First-principles data

C4H21NO6 (P21/m, no. 11), at a pressure of 2 GPa | HSE06+D3(BJ) | theoretical bandgap 6.43 eV
TaFe2 (Fd-3m, no. 227) | PET-OMat-S (machine-learned potential) | bulk modulus K 122 GPa
Ti5Ir (Cmmm, no. 65) | PET-OMAD-S (machine-learned potential) | elastic-constant Debye temperature T_D 296.3 K
Xe (Im-3m, no. 229), sheared by +3.6% between the [001] and [110] axes | rVV10 | theoretical direct band gap 5.657 eV [experiment: unstrained Xe (fcc, Fm-3m): band gap = 9.3 eV]
Mg3Y2O6 (R3m, no. 160) | DFT (PBEsol) | m_e* 0.47 m_0
Pd3Ni3GeSi5 (P4mm, no. 99) | SevenNet-l3i5 (machine-learned potential) (remark: doubtful: it relaxed to a cell whose proportions differ from the given one's by over 8%) | elastic constant C11 155.3 GPa | elastic constant C12 159.8 GPa | elastic constant C13 124.7 GPa | elastic constant C33 258.2 GPa | elastic constant C44 40.43 GPa
C12H24N2S2 (P-1, no. 2), at a pressure of 4.5 GPa | r2SCAN+D3(BJ) | theoretical direct band gap 2.097 eV
Ni2Au3CuSn6 (P-31m, no. 162), +1% equibiaxial strain in (0001), other strain components zero | r2SCAN meta-GGA (remark: doubtful: the average over energy may be far from the value at the Fermi level itself, and can even change the other way) | N(E) within ~0.4 eV of E_F 0.399 states/eV per atom